DFT results

formula  space group  case  functional  remark  result  measured
(0001)-oriented hexagonal close-packed lutetium surface  -  thickness t = 10.9 Å  revPBE  -  calculated band gap 0.00 eV  bulk Lu (P63/mmc): band gap 0 eV (a metal, no gap)
W<sub>2</sub>CTa  R-3m  Al substitutional on Ta, 1-in-7 replacement  r2SCAN  -  density of electronic states g(E) within roughly 0.4 eV on either side of the Fermi level 0.453 states/eV per atom  -
(001)-oriented body-centered cubic molybdenum surface  -  thickness t = 4.7 Å  PBE  -  specific surface energy 3.43 J/m2  Mo (Im-3m): mean surface energy 1.96 J/m² (solid at melting point)
TaNb<sub>2</sub>C<sub>3</sub>  Immm  Bi substitutional on Ta, +2% (001) biaxial strain ({110} of the parent cubic lattice), 1 out of 5 replaced  r2SCAN  -  substitution energy 7.47 eV  -
ordered InSbSe<sub>1.5</sub>Te<sub>1.5</sub>  Cm  2D form, 1-layer slab  LDA  doubtful  density of electronic states g(E) within roughly 0.2 eV on either side of the Fermi level 0.066 states/eV per atom  -
ordered AsSbSe<sub>1.25</sub>S<sub>0.25</sub>Te<sub>1.5</sub>  P-1  -  PET-OMat-S+D3(BJ) (machine-learned potential)  -  bulk modulus 36 GPa  -
RhCo4  I4/m  (110) surface, 11.9 Å film  RPBE  -  density of electronic states g(E) within roughly 0.2 eV on either side of the Fermi level 1.201 states/eV per atom; spin polarization ratio near the Fermi energy -59.98 %; largest on-site spin moment 2.055 μ_B  -
SnReS<sub>3</sub>Se  P3m1  W substitutional on Sn, 1-in-4 replacement  PBE+D3(BJ)  -  substitution energy -0.98 eV  -
ScS  -  (001) film, about 8 Å thick, with Sn for the outermost Sc  PBEsol  -  average nearest-neighbor distance 2.642 Å; vertical distance between the top and bottom atoms 7.205 Å; first-neighbor distance from a substitutional site to the film's host atoms 2.764 Å  -
copper  -  (0001)-oriented film, about 15 Å thick, with silver in place of the outermost copper  PBE  -  calculated band gap 0.00 eV  -
ordered CdSe<sub>0.25</sub>S<sub>0.5</sub>Te<sub>0.25</sub>  Pmm2  -  LDA  -  calculated band gap 0.29 eV  -
(100)-oriented FeB-type titanium monosilicide surface  -  thickness t = 13.1 Å  PET-OMat-S (machine-learned potential)  -  specific surface energy 2.27 J/m2  -